Simulation summary

When InAl3P3As (Amm2) is calculated with GFN1-xTB (tight binding), the highest zone-centre vibration of the computed cell is 374.8 cm⁻¹.

We ran EAM (force field) on PtCu (P63/mmc) and found that its highest zone-centre vibration of the computed cell is 239.4 cm⁻¹.

When Al2Ga2PAs2Sb (P1) is calculated with hybrid DFT (HSE06), the highest zone-centre vibration of the computed cell is 404.4 cm⁻¹ and the energy of mixing from Ga4PAs2Sb and Al4PAs2Sb in the I-4 structure is 2.995 meV/atom.

We ran PET-MAD-S 1.6 (machine-learned potential) on CaLa2SnC (P4/mmm) and found that its highest zone-centre vibration of the computed cell is 410.5 cm⁻¹.

When Ag2GaBSeS3 (P1) is calculated with DFT-PBEsol, the highest zone-centre vibration of the computed cell is 626.8 cm⁻¹ and the energy of mixing from Ag2GaBS4 and Ag2GaBSe4 in the I-4 structure is 0.954 meV/atom.

We ran hybrid DFT (HSE06) on Sr3PN (Cm) and found that its highest zone-centre vibration of the computed cell is 383.2 cm⁻¹.

We ran rVV10 on Al2P2SeS5 (Cm) and found that its highest zone-centre vibration of the computed cell is 484.9 cm⁻¹ and its energy of mixing from AlPSe3 and AlPS3 in the C2/m structure is 16.63 meV/atom.

We ran hybrid DFT (HSE06) on LaTaO4 (C2/c) and found that its highest zone-centre vibration of the computed cell is 814.9 cm⁻¹.

We ran DFT (r2SCAN) on CsRb2InBr2Cl2 (P2/m) and found that its highest zone-centre vibration of the computed cell is 126.1 cm⁻¹.

When Al3BAs4 (Amm2) is calculated with DFT-PBEsol, the highest zone-centre vibration of the computed cell is 537.4 cm⁻¹.

When AuCrS2 (R-3m) ((10-10) plane strained biaxially by +1%) is calculated with PET-OMat-S (machine-learned potential), the highest zone-centre vibration of the computed cell is 398.6 cm⁻¹, the energy relative to the unstrained cell is 2.393 meV/atom and the mean in-plane stress, positive in tension is 1.986 GPa.

We ran PBEsol0 on KMgBi (P4/nmm) and found that its highest zone-centre vibration of the computed cell is 260.0 cm⁻¹.

When YRhPb (P4/nmm) is calculated with PET-OMat-S (machine-learned potential), the highest zone-centre vibration of the computed cell is 162.3 cm⁻¹.

We ran HISS on CaAu2In (I4/mmm) (remark: doubtful: the cells may differ in a second way, such as a distortion that only some of them made, so their differences needn't come from the stated change) and found that its highest zone-centre vibration of the computed cell is 210.0 cm⁻¹.

When CsRbC2N2 (Pmm2) is calculated with DFT-PBEsol, the highest zone-centre vibration of the computed cell is 2092 cm⁻¹.

We ran DFT-PBEsol on ZnCdAl4O8 (C2/m) and found that its highest zone-centre vibration of the computed cell is 722.1 cm⁻¹.

When InGa2AlN2P2 (Pm) is calculated with DFT-PBEsol, the highest zone-centre vibration of the computed cell is 541.9 cm⁻¹ and the energy of mixing from Ga3AlN2P2 and In3AlN2P2 in the Amm2 structure is 11.35 meV/atom.

We ran HSE06+D3(BJ) on TeSe3O8 (Ama2) and found that its highest zone-centre vibration of the computed cell is 940.8 cm⁻¹.

When Li4Sr3SnGeN6 (Cm) is calculated with DFT (r2SCAN), the highest zone-centre vibration of the computed cell is 735.4 cm⁻¹.

We ran DFT (r2SCAN) on Cs5RbAu2Br4 (C2) and found that its highest zone-centre vibration of the computed cell is 82.01 cm⁻¹ and its energy of mixing from Rb3AuBr2 and Cs3AuBr2 in the Immm structure is 2.095 meV/atom.

We ran AM05 on Al3GaC2O2 (Fmm2) and found that its highest zone-centre vibration of the computed cell is 805.8 cm⁻¹ and its energy of mixing from Al2CO and Ga2CO in the P-4m2 structure is -12.58 meV/atom.

Measurements on unstrained NiO (rhombohedral, R-3m) find an ordered moment of 2 μB (for Ni, neutron diffraction). When NiO (R-3m) (-1% uniaxial strain parallel to [1-100]) is calculated with DFT-PBEsol, the highest zone-centre vibration of the computed cell is 431.5 cm⁻¹, the largest spin moment on one atom is 1.303 μB, the energy relative to the unstrained cell is 0.477 meV/atom and the uniaxial stress, positive in tension is -1.739 GPa.

We ran DFT (r2SCAN) on CsKCa2Sb2 (P4mm) and found that its highest zone-centre vibration of the computed cell is 225.8 cm⁻¹.

When CsBeBr2Cl (Cmc21) is calculated with PET-OMAD-S (machine-learned potential), the highest zone-centre vibration of the computed cell is 555.1 cm⁻¹ and the energy of mixing from CsBeCl3 and CsBeBr3 in the Cmc21 structure is 0.070 meV/atom.

We ran MACE-MPA-0 (machine-learned potential) on primitive mixed CuAu Cu2ZnSnSe4 and found that its highest zone-centre vibration of the computed cell is 202.7 cm⁻¹.

We ran rVV10 on BiSBr (P-1) and found that its highest zone-centre vibration of the computed cell is 268.1 cm⁻¹.

We ran PET-MAD-S 1.6 (machine-learned potential) on NbPd2Pt (I4/mmm) and found that its highest zone-centre vibration of the computed cell is 211.6 cm⁻¹ and its energy of mixing from NbPd3 and NbPt3 in the I4/mmm structure is -6.223 meV/atom.

We ran hybrid DFT (HSE06) on Be2Hg4TeSe5 (Cm) and found that its highest zone-centre vibration of the computed cell is 487.0 cm⁻¹ and its energy of mixing from BeHg2Te3 and BeHg2Se3 in the Cmc21 structure is 10.77 meV/atom.

When CsPSO2 (Immm) is calculated with MACE-MPA-0+D3(BJ) (machine-learned potential), the highest zone-centre vibration of the computed cell is 1157 cm⁻¹.

We ran DFT (r2SCAN) on InGa2AlAs3P (Cm) and found that its highest zone-centre vibration of the computed cell is 391.5 cm⁻¹ and its energy of mixing from InGa2AlP4 and InGa2AlAs4 in the P-42m structure is 5.108 meV/atom.

We ran AM05 on Ga2BiSb (P-4m2) and found that its highest zone-centre vibration of the computed cell is 201.4 cm⁻¹ and its energy of mixing from GaSb and GaBi in the F-43m structure is 7.016 meV/atom.

When InAlGaAs2Sb (Cm) is calculated with DFT (r2SCAN), the highest zone-centre vibration of the computed cell is 350.3 cm⁻¹ and the energy of mixing from InGa2As2Sb and InAl2As2Sb in the Cm structure is 8.695 meV/atom.